Simulation summary

## Ba₃BiO (Pm3̄m), +2% biaxial strain in the (111) plane, other dimensions held
WC results
density of states within about 0.2 eV of the Fermi energy: 0.502 states/eV per atom
elastic strain energy: 7.760 meV atom⁻¹
⟨σ∥⟩ (tension positive): 1.855 GPa

## Cr3Ir (Pm-3n)
AM05 results
density of states within about 0.2 eV of the Fermi energy: 1.442 states/eV per atom

## SbGa₃P₂As₂ (Cm)
PBEsol+D3(BJ) results
density of states within about 0.2 eV of the Fermi energy: 0.087 states/eV per atom

## MgCePt2P2 (P-3m1)
r2SCAN results
density of states within about 0.2 eV of the Fermi energy: 1.198 states/eV per atom

## B2 VRu (Pm3̄m)
rev-vdW-DF2+SOC results
density of states within about 0.2 eV of the Fermi energy: 1.693 states/eV per atom

## Sr₂Ti₂O₅ (Pmmm)
optPBE-vdW results
density of states within about 0.2 eV of the Fermi energy: 0.359 states/eV per atom

## VRh (P4/mmm)
r2SCAN+SOC results
density of states within about 0.2 eV of the Fermi energy: 1.040 states/eV per atom
average band velocity magnitude at EF: 4.526 10⁵ m/s

## Ti3MoAl2 (P-3m1), -1.5% uniaxial strain along [0001]
r2SCAN+rVV10 results
remark: doubtful: the average over energy may be far from the value at the Fermi level itself, and can even change the other way
density of states within about 0.2 eV of the Fermi energy: 0.395 states/eV per atom

## Hg₄Ag₅ (I4/mmm)
PBEsol results
density of states within about 0.2 eV of the Fermi energy: 0.277 states/eV per atom

## MgMoN₂ (R3̄m)
r2SCAN results
density of states within about 0.2 eV of the Fermi energy: 0.307 states/eV per atom
average band velocity magnitude at EF: 4.527 10⁵ m/s
VRH shear modulus G: 153.5 GPa
VRH Young's modulus: 380.9 GPa
stiffness matrix element C11: 467.8 GPa
stiffness matrix element C12: 112.1 GPa

## RuPd₂NiSi₄ (Pm)
HSE06 results
density of states within about 0.2 eV of the Fermi energy: 0.144 states/eV per atom

## Ag₅Cu₃ (P2/m), +1.6% biaxial strain in the (001) plane, other dimensions held
PBEsol results
density of states within about 0.2 eV of the Fermi energy: 0.317 states/eV per atom
elastic strain energy: 6.466 meV atom⁻¹
⟨σ∥⟩ (tension positive): 4.226 GPa

## UAsTe (P4/nmm), +4.5% biaxial strain in the (001) plane, other dimensions held
AM05 results
density of states within about 0.2 eV of the Fermi energy: 3.139 states/eV per atom
near-EF spin polarization: 90.21 %
highest spin moment of any atom: 2.146 μB
elastic strain energy: 52.36 meV atom⁻¹
⟨σ∥⟩ (tension positive): 7.106 GPa
experiment: unstrained UAsTe (UGeTe type, I4/mmm): ordered moment = 1.6 μB (for U)

## GeSi₈C (R3m), -3% uniaxial strain along [11-20]
PBEsol results
density of states within about 0.2 eV of the Fermi energy: 0.104 states/eV per atom
elastic strain energy: 7.022 meV atom⁻¹
stress along the uniaxial loading direction (positive for tension): -4.256 GPa

## NbRu₂Al (P4/mmm), -0.5% biaxial strain in the (100) plane
AM05 results
density of states within about 0.2 eV of the Fermi energy: 0.304 states/eV per atom
average band velocity magnitude at EF: 4.599 10⁵ m/s
elastic strain energy: 1.187 meV atom⁻¹
⟨σ∥⟩ (tension positive): -2.303 GPa

## Pd₆AuIn₂ (C2/m)
PBEsol results
density of states within about 0.2 eV of the Fermi energy: 0.427 states/eV per atom

## Ru3GaC (Pm-3m), on the lattice of Co3GaC
WC results
density of states within about 0.2 eV of the Fermi energy: 0.732 states/eV per atom

## Pt₃Ag₂Cu₂ (I4mm)
optB88-vdW results
density of states within about 0.2 eV of the Fermi energy: 0.636 states/eV per atom

## Nb3AlN (Cmcm)
r2SCAN results
density of states within about 0.2 eV of the Fermi energy: 0.531 states/eV per atom
VRH shear modulus G: 94.55 GPa
VRH Young's modulus: 246.4 GPa
ν (Hill average): 0.303
longitudinal sound velocity vl (polycrystalline): 6.802 km/s
speed of sound (shear waves, polycrystal): 3.615 km/s

## Hf₂SnS₅Te (P3m1)
HSE06+D3(BJ) results
remark: doubtful: the average over energy may be far from the value at the Fermi level itself, and can even change the other way
density of states within about 0.2 eV of the Fermi energy: 0.084 states/eV per atom

## AlYMg₂ (Fm3̄m)
PBEsol results
density of states within about 0.2 eV of the Fermi energy: 0.433 states/eV per atom
average band velocity magnitude at EF: 5.720 10⁵ m/s
VRH shear modulus G: 21.85 GPa
VRH Young's modulus: 57.33 GPa
stiffness matrix element C11: 62.56 GPa
stiffness matrix element C12: 44.95 GPa

## PbGeTe₆ (P4/mmm), +2.4% biaxial strain in the (110) plane
TM results
density of states within about 0.2 eV of the Fermi energy: 0.406 states/eV per atom

## NiAu₈ (I4/mmm)
BEEF-vdW results
density of states within about 0.2 eV of the Fermi energy: 0.381 states/eV per atom

## Fe₃Sn (P6₃/mmc)
r2SCAN results
density of states within about 0.2 eV of the Fermi energy: 0.528 states/eV per atom
near-EF spin polarization: -30.42 %
highest spin moment of any atom: 2.610 μB
experiment: ordered moment = 2.27 μB (D0_19, for Fe, 77 K)

## NbIr₂Co (Amm2)
LDA results
density of states within about 0.2 eV of the Fermi energy: 0.625 states/eV per atom

## tantalum metal (Ta) (Im3̄m)
r2SCAN+rVV10 results
density of states within about 0.2 eV of the Fermi energy: 1.272 states/eV per atom
average band velocity magnitude at EF: 6.166 10⁵ m/s

## FeCo₂Ni₂ (R3m)
r2SCAN results
density of states within about 0.2 eV of the Fermi energy: 0.981 states/eV per atom
near-EF spin polarization: -73.57 %
highest spin moment of any atom: 2.761 μB

## TiPd2 (I4/mmm), +1.5% uniaxial strain along [100]
MS2 results
density of states within about 0.2 eV of the Fermi energy: 0.622 states/eV per atom
average band velocity magnitude at EF: 3.582 10⁵ m/s

## YNiLi (Pmma), on the lattice of YNiCu
r2SCAN results
density of states within about 0.2 eV of the Fermi energy: 0.641 states/eV per atom

## ZrSi₃CGe₃ (P3m1)
rSCAN results
density of states within about 0.2 eV of the Fermi energy: 0.057 states/eV per atom

## titanium(IV) sulfide (TiS₂) (R3̄m)
LDA results
density of states within about 0.2 eV of the Fermi energy: 0.159 states/eV per atom
average band velocity magnitude at EF: 2.808 10⁵ m/s

## Zr₅WZn₂ (I4/mmm), -2% biaxial strain in the (110) plane
HSE03+SOC results
density of states within about 0.2 eV of the Fermi energy: 0.952 states/eV per atom